Simulation summary

Crystal	Symmetry	Case	Method	Remark	Result
CdSn7O8	Amm2	neutral Sn vacancy (site 5 of 5), 32-atom cell	HSE06+D3(BJ)	-	theoretical maximum bandgap in the neighbourhood of the Fermi energy 0.372 eV; theoretical HOMO-LUMO energy gap ΔEHL 0.000 eV
Sc4CoNi3	P4/mmm	(110) surface, 8.8 Å film	HSE06	doubtful: it includes the strain energy of another functional's geometry	surface energy γ 1.5 J m⁻²